First-principles data

With HSE06 hybrid DFT, we obtain for Tc on Ti's site in rutile TiO2 (space group P42/mnm) (charge 0, spin 3/2, about D2h symmetry, nucleus: O with 2 Ti at 1.94 to 1.96 Å and 1 Tc at 1.99 Å, 1.99 Å from the atom with the most spin, mean of 4 alike) a ¹⁷O A-tensor eigenvalue of smallest magnitude of -1.67 MHz, a ¹⁷O principal hyperfine coupling constant (middle by magnitude) of -3.65 MHz, a ¹⁷O A-tensor eigenvalue of largest magnitude of 4.94 MHz and a core-polarization contribution to the ¹⁷O isotropic hyperfine coupling constant of 2.66 MHz.
With HSE06 hybrid DFT, we obtain for a substitutional C impurity at the O site paired with a substitutional La impurity at the Zr site in baddeleyite (zirconium dioxide) (charge 0, spin 1/2, on the O site with 4 Zr at a mean 2.21 Å, about C1 symmetry, nucleus: O with 4 Zr at 2.20 to 2.24 Å, 2.72 Å from the atom with the most spin) a ¹⁷O A-tensor eigenvalue of smallest magnitude of -2.47 MHz, a ¹⁷O principal hyperfine coupling constant (middle by magnitude) of -2.64 MHz, a ¹⁷O A-tensor eigenvalue of largest magnitude of -9.29 MHz and a core-polarization contribution to the ¹⁷O isotropic hyperfine coupling constant of 1.41 MHz.
Calculations on a substitutional Co impurity at the Hf site in ordered Hf0.5Zr0.5O2 (space group Pc, #7) (polar orthorhombic phase, Hf and Zr in alternate (001) planes, charge -3, spin 1, about C1 symmetry, nucleus: O with 2 Zr at 2.09 to 2.14 Å and 1 Hf at 2.16 Å, 2.42 Å from the atom with the most spin) with HSE06 hybrid DFT yield a ¹⁷O A-tensor eigenvalue of smallest magnitude of -7.13 MHz, a ¹⁷O principal hyperfine coupling constant (middle by magnitude) of -7.24 MHz, a ¹⁷O A-tensor eigenvalue of largest magnitude of -11.3 MHz and a core-polarization contribution to the ¹⁷O isotropic hyperfine coupling constant of 0.43 MHz.
Calculations on a substitutional Ni impurity at the Hf site in zircon-type hafnium orthosilicate (charge 0, spin 1, about C1 symmetry, nucleus: O with 1 Si at 1.62 Å, 1 Ni at 2.12 Å and 1 Hf at 2.17 Å, 2.12 Å from the atom with the most spin) with HSE06 hybrid DFT yield a ¹⁷O A-tensor eigenvalue of smallest magnitude of -18.5 MHz, a ¹⁷O principal hyperfine coupling constant (middle by magnitude) of -18.5 MHz, a ¹⁷O A-tensor eigenvalue of largest magnitude of -28.0 MHz and a core-polarization contribution to the ¹⁷O isotropic hyperfine coupling constant of 1.61 MHz.
With HSE06 hybrid DFT, we obtain for a substitutional S impurity at the O site in β-gallium(III) oxide (charge +1, spin 1/2, on the O site with 3 Ga at a mean 1.91 Å, about C1 symmetry, nucleus: O with 3 Ga at 1.87 to 2.06 Å, 2.54 Å from the atom with the most spin) (remark: this charge is never the stable one) a ¹⁷O A-tensor eigenvalue of smallest magnitude of -32.2 MHz, a ¹⁷O principal hyperfine coupling constant (middle by magnitude) of -33.2 MHz, a ¹⁷O A-tensor eigenvalue of largest magnitude of -161 MHz and a core-polarization contribution to the ¹⁷O isotropic hyperfine coupling constant of 36.4 MHz.
With HSE06 hybrid DFT, we obtain for a substitutional B impurity at the Mg site paired with a substitutional Na impurity at the Mg site in B1 magnesia (charge -1, spin 1/2, about Cs symmetry, nucleus: O with 1 B at 1.52 Å, 4 Mg at 2.08 to 2.44 Å and 1 Na at 2.19 Å, 1.52 Å from the atom with the most spin, mean of 2 alike) a ¹⁷O A-tensor eigenvalue of smallest magnitude of -55.3 MHz, a ¹⁷O principal hyperfine coupling constant (middle by magnitude) of -55.7 MHz, a ¹⁷O A-tensor eigenvalue of largest magnitude of -73.3 MHz and a core-polarization contribution to the ¹⁷O isotropic hyperfine coupling constant of 2.63 MHz.
Calculations on In on Hf's site next to La on Hf's site in monoclinic HfO2 (space group P21/c) (charge -1, spin 1/2, about C1 symmetry, nucleus: O with 1 O at 2.12 Å and 3 Hf at 2.16 to 2.18 Å, with the most spin) with HSE06 hybrid DFT (remark: this charge is never the stable one) yield a ¹⁷O A-tensor eigenvalue of smallest magnitude of 6.96 MHz, a ¹⁷O principal hyperfine coupling constant (middle by magnitude) of 7.68 MHz, a ¹⁷O A-tensor eigenvalue of largest magnitude of -233 MHz and a core-polarization contribution to the ¹⁷O isotropic hyperfine coupling constant of 68.7 MHz.
Calculations on a substitutional Os impurity at the Si site in low quartz (silicon dioxide) (charge +2, spin 1, about C2 symmetry, nucleus: O with 1 Si at 1.72 Å and 1 Os at 1.77 Å, 1.77 Å from the atom with the most spin, mean of 2 alike) with HSE06 hybrid DFT (remark: the ground state is unsure) yield a ¹⁷O A-tensor eigenvalue of smallest magnitude of 7.80 MHz, a ¹⁷O principal hyperfine coupling constant (middle by magnitude) of -14.1 MHz, a ¹⁷O A-tensor eigenvalue of largest magnitude of -24.1 MHz and a core-polarization contribution to the ¹⁷O isotropic hyperfine coupling constant of 12.5 MHz.